Computed values

When the step along [1-11] on the (110) surface of WSi2 (C11b structure, unreconstructed, one layer high, from the vicinal (4 3 -1) surface with terraces 13.7 Å wide, second lowest-energy edge termination in PBEsol at midway chemical potentials, whose least coordinated atom is Si with 5 neighbours, with 1 more Si atom per period than the crystal and its terraces would have) is calculated with r2SCAN+rVV10 on rescaled PBEsol geometries (remark: such dipoles came out smaller than the few measured ones), the step dipole moment per period (positive if it lowers the work function) is -0.605 D.